Calculated properties

Mn2AlSb (P2_1), (001)-oriented surface, 14.8 Å thin film by r2SCAN => magnetization M 1.5 μ_B/atom
ordered Cd0.5Hg0.5S0.5Te0.5 (R3m), Cu atom occupying a Cd lattice site (Cu_Cd), 1/7 substitution by PBEsol+D3(BJ)+U (remark: doubtful) => total spin magnetic moment of the cell 0.008 Bohr magnetons, maximum local spin moment 0.001 Bohr magnetons
orthorhombic PdSe2, neutral Se on the Pd site (Se_Pd), supercell of 24 atoms, under palladium-rich conditions by LDA (remark: doubtful: it includes the strain energy of another functional's geometry) => energy of formation 1.6 eV
AuAg12In3 (Pmmm) by r2SCAN => density of electronic states g(E) within roughly 0.4 eV on either side of the Fermi level 0.281 states/eV per atom
CrNbC2 (R-3m), neutral C-site vacancy (V_C), calculated in a cell of 28 atoms by PBE => avg. 1NN radial relaxation around the defect (+ outward, − inward) 0.147 Å, maximum host-atom displacement 0.211 Å
ordered Sn0.125Si0.875 (Cmm2), neutral Si-site vacancy (V_Si) (site 3 of 5), supercell of 24 atoms, under tin-rich conditions by LDA (remark: doubtful: it includes the strain energy of another functional's geometry) => energy of formation 3.5 eV
TiN, (001)-oriented surface, 6.3 Å thin film by PBEsol => density of electronic states g(E) within roughly 0.2 eV on either side of the Fermi level 0.398 states/eV per atom
SnSiO4 (P-421m), (100) surface, 9.1 Å film by PBEsol+D3(BJ) => electron affinity (EA) 5.7 eV
MnS (R-3m), Cd atom occupying a Mn lattice site (Cd_Mn), 1/14 substitution by r2SCAN => calculated largest gap near E_F 1.660 eV, calculated HOMO-LUMO gap 1.660 eV
Fe4Cu2PtNi (Amm2) by PBEsol => V/N 12 A^3/atom
KMg3ZnAsO3 (Amm2), S atom occupying an As lattice site (S_As), 1/4 substitution by PBE => mean dopant-site bond length (CN = 6) 2.902 Å, volume change per atom 3.774 %
Mg3Zn3Te5Se (P31m) by HSE06@PBE => calculated energy band gap 1.9 eV
Ta3Co2WMo3 (R3) by PBE => density of electronic states g(E) within roughly 0.4 eV on either side of the Fermi level 0.958 states/eV per atom, spin polarisation of the electronic states near the Fermi level -3.28 %, maximum local spin moment 1.371 Bohr magnetons, mixing enthalpy with respect to P3m1 TaWMo and P3m1 TaCoMo 10.97 meV atom⁻¹
VCrP2Se8 (C2), 2D sheet, 1-layer-thick film by rVV10 => magnetization M 0.4 μ_B/atom
Sb2SeTe2 (R3m), sheet, 2 layers by PET-OMat-S+D3(BJ) (machine-learned potential) => cleavage energy 0.4 J m-2
2H-SiC (P63mc), (11-20) surface, 7.7 Å film, hydrogen-capped by PBEsol => ionization energy 5.2 eV